wurtzite Si0.5Ge0.5 (space group P6_3mc, #186), +3% biaxial strain in the (0001) plane
functional: Tersoff (force field)
volume per atom: 22.3 Å³ per atom